Simulation summary

formula, space group, case, functional, remark, result, expt.
CrMnCl6, R3, -, DFT (LDA), -, electronic density of states near the Fermi level (within about 0.2 eV) 0.649 states/eV per atom; spin polarization around the Fermi energy 99.98 %; highest spin magnetic moment among all atomic sites 3.514 μ_B, -
FeCoNi, P3m1, -, EAM (force field), -, Hill shear modulus 55.81 GPa; VRH Young's modulus 149.6 GPa; c11 274.0 GPa; c12 114.7 GPa; c13 82.62 GPa; c33 297.9 GPa, "FeCoNi (fcc, Fm-3m): shear modulus 62.1 GPa, Young's modulus 162.3 GPa (tensile test)"
NbO₈Sc₂Ta, P2, -2.25% uniaxial strain parallel to [001], DFT (r2SCAN), -, lattice constant a 4.872 Å; cell length b 5.719 Å; c 4.999 Å; ρ_calc 5.864 g/cm³; nearest-neighbor distance averaged over all atoms 1.944 Å; minimum distance from O to its nearest neighbors 1.877 Å, -
Fe₃MnNiPt, P4mm, "(001) biaxial strain, ε = -1.5%", DFT (r2SCAN), -, magnetic moment 2.06 μ_B/atom, -
Bi₃SeTe₂, P3m1, -3% uniaxial strain parallel to [1-100], PBE+D3(BJ), -, volume 31.6 Å³/atom, -
LaNbO₃, Pm-3m, -, vdW-DF-cx, -, volume 13.4 Å³/atom, -
Ge₄SSe₂Te, Pm, -, rev-vdW-DF2, -, directional harmonic mean hole mass ⟨1/m_h*⟩⁻¹ 0.319 m_e, -
rock-salt CV, -, -, rev-vdW-DF2, -, electronic density of states near the Fermi level (within about 0.2 eV) 0.570 states/eV per atom; Fermi-surface average of v_F 4.641 10⁵ m/s, -
AlInO₆Sc₂, R3, -, DFT (PBE), -, m_e* 0.52 m_e, -
Cd₃SeTe₂, P3m1, +0.5% uniaxial strain parallel to [1-100], PBE0@PBE, -, calculated smallest direct gap 1.589 eV, -
Al₂NP, P-6m2, -, rev-vdW-DF2, -, volume 16.6 Å³/atom, -
GeCP₂H₅I₃, Amm2, -, LAK, doubtful: it includes the strain energy of another functional's geometry, E_f 0.02 eV/atom, -
ClRb, Fm-3m, same cell size and shape as KCl, GW (G₀W₀@PBE), -, calculated bandgap energy 8.27 eV, "unstrained ClRb (rocksalt, Fm-3m): band gap 8.2 eV (80 K, direct, Γ15(3/2)-Γ1 interband threshold, optical absorption)"
ZnHgSSe, Pmm2, -3% biaxial strain in the (001) plane, hybrid DFT (HSE06), -, calculated smallest direct gap 1.015 eV, -
AlCoCuPt, P4mm, -, DFT (PBE), -, volume 13.0 Å³/atom, -
ordered Au₃Sn₀.₅Ge₀.₅, Pmm2, "(001) biaxial strain, ε = -1.6%", DFT (PBEsol), doubtful, total energy per atom referenced to zero strain 2.644 meV per atom, -